Calculated properties

We ran DFT-HSE06 on half-Heusler LiMgBi in No. 216 and found that its formation energy from the elements is -0.53 eV per atom. When antimony triazide (Sb(N₃)₃) in No. 148 is calculated with r²SCAN+D4, the formation energy from the elements is 0.59 eV per atom. We ran DFT-PBEsol on ZnTh2HfP2N8 in P1 and found that its formation energy from the elements is -1.08 eV per atom. We ran DFT-r2SCAN on KTeO₃ in No. 46 and found that its formation energy from the elements is -1.41 eV per atom. We ran DFT-r2SCAN on Cs₃RbSi₄ in No. 9 (no spin) and found that its formation energy from the elements is -0.14 eV per atom. We ran DFT-r2SCAN on BeCN₂ in No. 122 and found that its formation energy from the elements is -0.53 eV per atom. When LaSbCN2 in P21/m is calculated with DFT-PBEsol, the formation energy from the elements is -0.76 eV per atom. We ran DFT-r2SCAN on LiMn₄N₄ in No. 87 and found that its formation energy from the elements is -0.51 eV per atom.